Simulation summary

| formula | space group | case | functional | remark | result |
|---|---|---|---|---|---|
| Ba3Se2Po | P-3m1 | point defect V_Ba^0 (next to 6 Se), supercell size: 24 atoms, reference: pure elements | optB88-vdW | doubtful: it includes the strain energy of another functional's geometry | formation energy 6.2 eV |
| Na2BeGeSe4 | I-4 | - | AM05 | - | theoretical E_gap 2.0 eV |
| Co5NiAl6 intermetallic | Immm | - | GGA-PBEsol | - | mean atomic volume 11 A^3/atom |
| CsAgBr2 (cesium silver bromide) | P4/nmm | (100) surface, 10.4 Å slab | MS-B86bl | - | electron affinity χ 2.7 eV |